First-principles data

[HSE06 on r²SCAN geometries] pristine Si(100) in the p(2×2) buckled-dimer reconstruction after an uptake of 0.8 HF nm⁻², recoil ejection of F from the surface, kick along the outward normal to the F atom, which has 1 F-Si bond to the surface and is outermost, 1.18 nm² cell at 0 K (remark: the same calculation in r2SCAN missed its lab check on differences between elements' cohesive energies): energy cost of removing a neutral fluorine atom with all atomic positions fixed = 5.70 eV